TASK on r2SCAN geometries run on 1.4×10²¹ cm⁻³ Zn-doped InAlP₂ (P-4m2 host, In-site dopant fraction 12.5%), ordered alloy, neutral dopants in a periodic supercell, undoped r2SCAN lattice parameters, without SOC (remark: not checked against measurements) finished: energy of the conduction valley at 0.21 of the way from Γ to Z relative to the band edge in the undoped host = 0.113 eV, change in the conduction valley energy at 0.21 of the Γ→Z path relative to the band edge due to doping = -0.025 eV, height of the R conduction valley above the conduction band minimum, undoped host = 0.117 eV, variation with doping of Ec,R − E_CBM = -0.020 eV